MgGa2GeN4 (space group I-42m), Zn on Ga's site
functional: HSE06
remark: further charges may be stable
acceptor level (1-/0) above E_v: 0.53 eV
acceptor level (1-/0) below E_c: 2.90 eV

In2Si1.3Ge0.7O7 (space group C2/m), statistically disordered mixed crystal
functional: r2SCAN
heat of formation: -2.27 eV/atom